{"compound": "In1 Pd2 Ti2", "system": "(100)-oriented film, approximately 11 Å thick, indexed in the ordered unit cell, with Pt on the outermost Pd sites", "method": "HSE06 hybrid DFT", "remark": "doubtful: the cells may be in different spin or electronic states, so their differences needn't come from the stated change", "net magnetization [μ_B/atom]": 0.34}
{"compound": "LuH2O2Cl", "space_group": "Pnma", "system": "S substituting for Cl, 1 in 8", "method": "DFT (PBEsol)", "energy of substitution [eV]": 2.91}
{"compound": "As1 Bi1 S3", "space_group": "Pnma, #62", "system": "(010) surface plane, slab thickness = 7.5 Å", "method": "DFT (PBEsol)", "electron affinity χ [eV]": 4.09}
{"compound": "Pd4 Ti3", "space_group": "R-3, #148", "system": "Cu_Pd (8-fold site), 1 in every 16 substituted", "method": "r2SCAN meta-GGA", "density of electronic states g(E) within roughly 0.4 eV on either side of the Fermi level [states/eV per atom]": 0.956}
{"compound": "TiIrRhIn", "space_group": "I-4m2", "method": "LDA (VWN)", "density of electronic states g(E) within roughly 0.4 eV on either side of the Fermi level [states/eV per atom]": 0.385}
{"compound": "B1 Cd3 O7 P1", "space_group": "Cm, #8", "method": "DFT (PBEsol)", "enthalpy of formation [eV/atom]": -1.84}
{"compound": "P1 Rb1 Zn1", "space_group": "P63/mmc, #194", "system": "(11-20) surface plane, slab thickness = 6.1 Å", "method": "HSE06 hybrid DFT", "γ_surf [J m-2]": 0.46}
{"compound": "ordered PbS0.75Se0.25", "space_group": "Pmmm, #47", "system": "Te_Se, 1 in every 4 substituted", "method": "optB88-vdW", "remark": "doubtful: it includes the strain energy of another functional's geometry", "energy of substitution [eV]": 0.71}
{"compound": "Al1 Hf1 Pd5", "space_group": "P4/mmm, #123", "system": "Pt_Pd (12-fold site), 1 in every 20 substituted", "method": "HSE06 hybrid DFT", "energy of substitution [eV]": -0.27}
{"compound": "ZrSn3Se8", "space_group": "P2/m", "system": "sheet, 1 layer", "method": "HSE06+D3", "computed E_gap [eV]": 0.92}
{"compound": "Mo2 S6 Sn1", "space_group": "P3m1, #156", "system": "P_S (site 5 of 6), 1 in every 24 substituted", "method": "r2SCAN+D3(BJ)", "lattice parameter a [Å]": 3.317, "cell length c [Å]": 18.17, "mean distance between the dopant and its 3 nearest neighbours [Å]": 2.435, "lattice volume change on a per-atom basis [%]": -0.543}
{"compound": "Ru5 Si1 Ti4", "space_group": "P4/mmm, #123", "method": "PET-OMAD-S (machine-learned potential)", "GH [GPa]": 114.8, "Hill Young's modulus EH [GPa]": 293.4, "C11 [GPa]": 417.4, "C12 [GPa]": 118.6, "C13 [GPa]": 121.6, "C33 [GPa]": 420.1}